First-principles data

According to r2SCAN meta-GGA, tetragonal Hf3Ni2Ru4Sc3 in I4/mmm has a density of states within about 0.4 eV of the Fermi energy of 0.405 states/eV per atom, a Voigt–Reuss–Hill shear modulus of 81.84 GPa, a Young's modulus (Voigt–Reuss–Hill average) of 210.9 GPa, a frequency of the highest optical mode at Γ in the computed cell of 294.3 1/cm, a Sc3Ru2Ni–Hf3Ru2Ni mixing energy (P4/mmm endmembers as reference) of -51.11 meV/atom and a ν_H of 0.289.